Crystal; Symmetry; System; Theory; E_sol(Ga_Hf) [eV]; Heat of solution of gallium on the hafnium sublattice at the solubility limit [eV]; Change in supercell volume on replacing one hafnium atom with gallium [Å^3]
rhombohedral ordered Hf0.5Ti0.5N; No. 166; dilute Ga dopant; DFT (r2SCAN); 2.04; 2.04; -2.9